DFT results

RPBE//rev-vdW-DF2 gives the dissociation of adsorbed CHC into adsorbed C2 and H on Ru(0001) a forward barrier E_a,fwd, referenced to the adsorbed reactant of 1.37 eV.

PBE0-D3(BJ)//ωB97X-D3(BJ) gives the reactant complex of the gas-phase abstraction RhH(CO)4 + OH → Rh(CO)4 + H2O (doublet) (remark: not checked against measurements) a H_rel (298 K, separated reactants as zero) of -40.4 kJ/mol.

r2SCAN predicts that V_O with added N near the a-Al2O3/a-InGaZnO4 interface (a-Al2O3 side of interface 2, d = 2.0 Å) (remark: one site in one model; a lower structure may be missing; not checked against measurements) has an E_b(N) at E_F = E_C of a-InGaZnO4 (vs. free N atom, E_b > 0 means bound) of 2.78 eV.

rev-vdW-DF2 predicts that Zn in place of one Mo atom 2.1 Å below the Mo(110) surface (remark: this method missed its lab check on pure metals) has a formation energy of substitutional Zn on the Mo site (referenced to the elemental solids) of 0.65 eV and a ΔE_seg (this site minus the equivalent site at 4.4 Å depth) of 0.13 eV.

rev-vdW-DF2//r2SCAN+rVV10 gives the reaction [S]* + Ta(NMe2)5 → NMe2* + [S]Ta(NMe2)4 (Ta(NMe2)5 = pentakis(dimethylamido)tantalum) at a full inhibitor layer of butanethiol (bound by BuSH → C4H9* + S* + ½ H2; 2.7 per nm²) on pristine W(110) (A = 1.48 nm² per cell) (remark: not checked against measurements) a TS energy relative to separated reactants of 1.90 eV, an activation energy E_a referenced to the adsorbed state of 2.72 eV and a reaction energy from the separated reactants to the separated products of 3.22 eV.

PBEsol gives Cl segregant at the O-terminated Rh(111)/SiO2(0001) coincidence interface (SiO2 as α-quartz) (interfacial solute density of one atom per 0.81 nm², 13:4 surface cells in coincidence at 13.9°, SiO2 side strained by -1.5% and -1.5%) (remark: not checked against measurements; an idealized interface, with no sites tried inside the SiO2; a lower, rearranged form isn't counted) a segregation energy at the most stable site, relative to a substitutional site in bulk Rh (negative = favorable segregation) of -2.85 eV.

r2SCAN+rVV10 predicts that the reaction B-N + HF → B-F + H-N of one molecule with one B-N bond in amorphous sp²-bonded BN (at one 1.44 Å bond picked as typical, with the attacked B bonded to 3 N, and the leaving N to 3 B at angles of 104° and 120° to the bond, in the product) (remark: the glass is a bond-switching model; the molecule falls apart with no barrier) has a Bader charge on the attacked B atom of 2.32 e, a Bader effective charge of the departing N atom of -1.89 e, a Bader charge q of the F from the incoming molecule of -0.88 e and a q_Bader(transferred H) of 0.41 e.

ωB97M-V//ωB97X-D3(BJ) gives the gas-phase ion-pair formation e⁻ + MoCp(CO)3 → Mo(CO)3⁺ + Cp⁻ + e⁻ (remark: not checked against measurements) a minimum energy thermochemically required for the reaction at 0 K of 9.98 eV.

PBE0-D3(BJ)//ωB97X-D3(BJ) gives dissociative electron attachment to gas-phase InCl3(OH2) producing InCl3⁻ and H2O (remark: not checked against measurements) a minimum energy thermochemically required for the reaction at 0 K of -1.68 eV.

HSE06 (relaxed in HSE06) predicts that one N atom replacing one O atom in a-Ga2O3 (O site, originally CN = 3 with r(O–Ga) = 1.82, 1.91, 1.95 Å, E_C − E_F = 0, w.r.t. ½N2 and ½O2) (remark: a learned potential made the glass; not checked against measurements, and a related check on crystals missed; one site in one model) has a defect formation energy E^f[X^q] for q = +1 of 6.51 eV, a defect formation energy E^f[X^q] for q = 0 of 4.90 eV and a defect formation energy E^f[X^q] for q = -1 of 3.67 eV.

transition-state theory with Eckart tunneling on PW6B95-D3(BJ)//ωB97X-D3(BJ) predicts that the gas-phase reaction SiH3N(CH3)2 + CH3OH → SiH3OCH3 + HN(CH3)2 (remark: the same calculation in ωB97M-V missed its lab check on rates) has a base-10 logarithm of the limiting high-pressure rate constant k_∞ in cm³ molecule⁻¹ s⁻¹ at 100 °C of -22.7, a base-10 logarithm of the limiting high-pressure rate constant k_∞ in cm³ molecule⁻¹ s⁻¹ at 200 °C of -21.1, a base-10 logarithm of the limiting high-pressure rate constant k_∞ in cm³ molecule⁻¹ s⁻¹ at 300 °C of -20.0 and a base-10 logarithm of the limiting high-pressure rate constant k_∞ in cm³ molecule⁻¹ s⁻¹ at 400 °C of -19.1.

PBEsol on HSE06 geometries gives a C–Mg defect pair (CSi–MgSi) in alpha-quartz silica [P3_221, #154] (charge -1, spin 1/2, about C1 symmetry, nucleus: Si with 4 O at 1.56 to 1.65 Å, 4.66 Å from the atom with the most spin) (remark: the isotropic part lacks core polarization) a Si-29 contact hyperfine constant of -0.34 MHz and a silicon-29 dipolar hyperfine coupling constant (A∥ − A_iso)/2 of -0.59 MHz.